formula & symmetry & functional & result \\
\hline
Hf2Rh3Zn2 & C2/m & r2SCAN meta-GGA & electronic DOS at the Fermi energy 0.37 per eV per atom \\
Mg4In7Bi & C2/m & r2SCAN meta-GGA & elastic stiffness C11 55.9 GPa; elastic stiffness C12 33.3 GPa; elastic stiffness C13 38.9 GPa; elastic stiffness C22 63.1 GPa; elastic stiffness C23 34.1 GPa; elastic stiffness C33 56.6 GPa \\
AgGe$_{13}$Si$_{17}$P & Pm, no. 6 & r2SCAN meta-GGA & mean atoms-in-molecules (AIM) charge on Ag -0.17 e; mean atoms-in-molecules (AIM) charge on Ge -0.18 e; mean atoms-in-molecules (AIM) charge on Si 0.20 e; mean atoms-in-molecules (AIM) charge on P -0.92 e \\
BaSn4Bi & Immm & r2SCAN meta-GGA & principal EFG component V$_{zz}$ at the Ba site -3.04 ×10²¹ V/m²; Ba-site field-gradient asymmetry parameter 0.81; unsigned quadrupole coupling constant (QCC) of Ba 17.3 MHz; Ba NQR frequency ν$_{NQR}$ (highest line) 9.57 MHz; principal EFG component V$_{zz}$ at the Sn site -13.2 ×10²¹ V/m²; Sn-site field-gradient asymmetry parameter 0.57 \\
Ta$_6$FeAl & Pm$\bar{3}$, no. 200 & r2SCAN meta-GGA & maximum integrated spin magnetization within an atomic sphere 2.23 μB \\
CuH2C10O4F12 & P-1 & r²SCAN+rVV10 & ratio of bulk modulus to shear modulus 2.26; speed of sound (longitudinal) 2.94 km s⁻¹; v$_t$ 1.55 km s⁻¹; mean sound speed 1.73 km s⁻¹; Debye temp. 231 K; minimum lattice thermal conductivity κ$_{min}$ 0.67 W/m-K \\
Hf$_4$Nb$_2$Al$_3$C$_3$ & C2/c, no. 15 & r2SCAN meta-GGA & electronic DOS at the Fermi energy 0.32 per eV per atom \\
Y$_2$Co$_2$Ru & C2/c, no. 15 & r2SCAN meta-GGA & d ln M/d ln V 1.34; modulus of hydrostatic compression 98.9 GPa \\